[Fe(C2H9N2)(OH)(H2O)4]³⁺ in aqueous solution, octahedral, sextet, ligand bound by 1 amine N, protonated at amine N; ligand, in any protonation state: ethylenediamine by B3LYP-D4/C-PCM with 12 explicit outer waters => ⟨r(Fe–N_amine)⟩ 2.179 Å, mean Fe–OH bond distance 1.893 Å, average Fe–OH₂ bond length 2.095 Å, H-bond count with outer waters (solute as donor) 11, number of hydrogen bonds accepted from outer-sphere water molecules 3
aqueous [Fe(NH2OH)(OH)(H2O)4]⁺, octahedral, quintet, ligand bound by 1 amine N, protonated at O on N; ligand, in any protonation state: hydroxylamine by B3LYP-D4/C-PCM with 12 explicit outer waters => ⟨r(Fe–N_amine)⟩ 2.258 Å, mean Fe–OH bond distance 2.024 Å, average Fe–OH₂ bond length 2.217 Å, H-bond count with outer waters (solute as donor) 9, number of hydrogen bonds accepted from outer-sphere water molecules 7